Computed values

Q: What does r2SCAN + transition-state theory with r2SCAN vibrations give for MoSi2 (I4/mmm) (0.2 at.% excess Mo) (remark: this method missed its lab check on diffusion in compounds; a lower path may exist; uses lower magnetic states in which it wasn't relaxed; may not be converged with the cell's size)?
A: The E<sub>a</sub> of the formula-unit net-transport diffusivity (not tracer) at 300 °C, ∥ c is 3.23 eV, the log10 of the mass-transport (not tracer) diffusion coefficient of whole formula units in cm²/s at 100 °C along the c axis is -46.9, the log10 of the mass-transport (not tracer) diffusion coefficient of whole formula units in cm²/s at 300 °C along the c axis is -31.7, the log10 of the mass-transport (not tracer) diffusion coefficient of whole formula units in cm²/s at 400 °C along the c axis is -27.4, the pre-exponential term of the formula-unit diffusion coefficient for net transport in the c direction (not a tracer diffusivity) is 0.0006 cm²/s and the ΔV* of the net-transport diffusivity of whole formula units (not tracer), along c is 0.28 atomic volumes.

Task: estimate the PBEsol + transition-state theory with r2SCAN vibrations result for tetragonal WSi<sub>2</sub> (I4/mmm) (0.2 at.% W-rich) (remark: the same calculation in r2SCAN missed its lab check on diffusion in compounds; a lower path may exist; may not be converged with the cell's size).
Answer: E<sub>a</sub> of the formula-unit net-transport diffusivity (not tracer) at 300 °C, ∥ c 3.16 eV, log10 of the mass-transport (not tracer) diffusion coefficient of whole formula units in cm²/s at 100 °C along the c axis -46.1, log10 of the mass-transport (not tracer) diffusion coefficient of whole formula units in cm²/s at 300 °C along the c axis -31.2 and log10 of the mass-transport (not tracer) diffusion coefficient of whole formula units in cm²/s at 400 °C along the c axis -27.0